First-principles data

Crystal, Symmetry, System, Method, Remark, "Dislocation binding energy of the defect with charge 0, positive if attractive [eV]"
Ge, Fd-3m, "interstitial O at the Lomer edge dislocation, Burgers vector 1/2⟨110⟩, line along ⟨110⟩, glide plane (001), core structure: 5/7 ring, one defect per 16.1 Å of line", HSE06 on r2SCAN geometries, the same calculation in r2SCAN missed its lab check in Si; an electronic state is unsure; the crystal between the cell's cores is strongly sheared, 1.31
InP, F-43m, "As on P's site at the P core of the 30° Shockley partial, Burgers vector 1/6⟨112⟩, line along ⟨110⟩, glide plane (111), core structure: glide set, with its core atoms paired along the line, one defect per 16.7 Å of line", dielectric-dependent r2SCAN hybrid on r2SCAN geometries, the same calculation in r2SCAN missed its lab check in Si, 0.09